formula  system  functional  remark  segregation energy from a substitutional site in bulk NiAl (negative if bound) [eV]
Ru substituting for Al at the Σ5 (210)[001] symmetric tilt grain boundary in CsCl-type NiAl  substituting for Al 3.5 Å from the boundary plane, one solute atom per 0.73 nm²  r²SCAN  not checked against measurements  0.12